Calculated properties

Neutral antisite neptunium on the aluminum sublattice (Np_{Al}) in cubic NpAl2 in Fd-3m, No. 227 (24-atom simulation cell) was studied in DFT-r2SCAN (remark: doubtful: the cells may be in different spin or electronic states, so their differences needn't come from the stated change), where its density of states within about 0.4 eV of the Fermi energy equals 0.911 states/eV per atom, its DOS spin polarization near EF equals 27.41 %, its net μ_spin per cell equals 31.47 μ_B and its maximum site-projected spin moment equals 3.937 μ_B.